Calculated properties

r2SCAN+rVV10 run on GeBiSbTe4 (#160), sheet, 1 layer thick finished: theoretical band gap = 0.57 eV; vs experiment: bulk GeBiSbTe4 (trigonal, R-3m): band gap 0.2 eV
DFT-HSE06 run on Pb3Sn2SeTe4 (#107) finished: theoretical band gap = 0.27 eV
optB86b-vdW run on Cd, (001) film, about 11 Å thick, with Zn for the outermost Cd finished: theoretical band gap = 0.00 eV
DFT (LDA) run on Hg3Zn2SeTe4 (#160) finished: theoretical band gap = 0.00 eV